Computed values

Compound & Case & Theory & Remark & Length of the Cu–H bond [Å] \\
\hline
adsorbate-free Cu(100) & surface Cu atom (bonded to H and 8 Cu, and to Si of the adsorbate; 0.1 Å above the adsorbate-free surface's top heavy atom; Cu-Cu 2.45 to 2.68 Å, Cu-adsorbate Si 2.41 Å) beside reacted SiH4 (split into SiH2 (on Cu) and 2 × H (on Cu)), at a coverage of 0.99/nm² & r²SCAN+rVV10 & other products may be lower & 1.67 \\